First-principles data

Formula, Symmetry, System, Functional, Remark, Result
AlBNSb, "P3m1, #156", -, revTPSS, doubtful: it includes the strain energy of another functional's geometry, formation energy per atom 0.09 eV per atom
CsCl-type AlRh, -, with the lattice vectors of FeRh, optB88-vdW, -, bulk modulus B 197 GPa